compound	symmetry	case	method	remark	result
CoIn2	-	(101) film, about 8 Å thick, with Ir for the outermost Co	GGA-PBEsol	-	mean density of states in a window of roughly ±0.2 eV centred on E_F 0.642 states/eV per atom; spin polarisation of the electronic states near the Fermi level -5.88 %; largest on-site spin moment 0.473 μB
MnFe5Al6	Cmmm, #65	(010) face, film thickness 12.1 Å	GGA-PBEsol	-	mean density of states in a window of roughly ±0.2 eV centred on E_F 0.963 states/eV per atom; spin polarisation of the electronic states near the Fermi level -17.62 %; largest on-site spin moment 2.398 μB
Pd5SnTe2	I4/mmm, #139	two-dimensional crystal, 2-layer-thick film	HSE06+D3(BJ)	-	mean density of states in a window of roughly ±0.2 eV centred on E_F 0.322 states/eV per atom
Hf3Fe2In	P4/mmm, #123	(101) face, film thickness 11.7 Å	GGA-PBEsol	-	mean density of states in a window of roughly ±0.2 eV centred on E_F 0.882 states/eV per atom
Au2Sb	P6_3/mmc, #194	(0001) face, film thickness 8.6 Å	TM	-	mean density of states in a window of roughly ±0.2 eV centred on E_F 0.359 states/eV per atom
Ba4Ag2N	-	(010) film, about 12 Å thick (on the ordered crystal's own axes), with Ca for the outermost Ba	r²SCAN	-	mean density of states in a window of roughly ±0.2 eV centred on E_F 0.786 states/eV per atom
MoAl	-	(100)-cut slab, thickness of about 8 Å, with substitution of the outermost Al by Si	HSE06	-	mean density of states in a window of roughly ±0.2 eV centred on E_F 0.590 states/eV per atom
Zr5MoRh4	P4/mmm, #123	(110) face, film thickness 7.0 Å	r²SCAN	-	mean density of states in a window of roughly ±0.2 eV centred on E_F 0.768 states/eV per atom
LuPtP	P-6m2, #187	-	GGA-PBEsol	-	mean density of states in a window of roughly ±0.2 eV centred on E_F 0.363 states/eV per atom; mean magnitude of the group velocity on the Fermi surface 5.995 10⁵ m/s
Ba3Au3Ag2	Cmcm, #63	(110) face, film thickness 8.8 Å	HSE06	-	mean density of states in a window of roughly ±0.2 eV centred on E_F 0.508 states/eV per atom
D019 Fe3Ge	-	(10-10) face, film thickness 4.4 Å	r²SCAN	-	mean density of states in a window of roughly ±0.2 eV centred on E_F 0.615 states/eV per atom; spin polarisation of the electronic states near the Fermi level -22.17 %; largest on-site spin moment 2.687 μB
TiMo2Al2	P4/mbm	-	r²SCAN	-	mean density of states in a window of roughly ±0.2 eV centred on E_F 0.325 states/eV per atom
Ti2Ta	-	(10-11)-cut slab, thickness of about 9 Å, with substitution of the outermost Ti by Sc	WC	-	mean density of states in a window of roughly ±0.2 eV centred on E_F 1.455 states/eV per atom
AgCu4Al2	I4/mmm, #139	(100) face, film thickness 6.0 Å	r2SCAN+D3(BJ)-ATM	doubtful: the cells may differ in a second way, such as a distortion that only some of them made, so their differences needn't come from the stated change	mean density of states in a window of roughly ±0.2 eV centred on E_F 0.292 states/eV per atom
AsTe2	-	(0001) film, about 11 Å thick	LDA	-	mean density of states in a window of roughly ±0.2 eV centred on E_F 1.156 states/eV per atom
SrPd5Bi2	Immm, #71	(001) face, film thickness 5.7 Å	mTASK	-	mean density of states in a window of roughly ±0.2 eV centred on E_F 0.684 states/eV per atom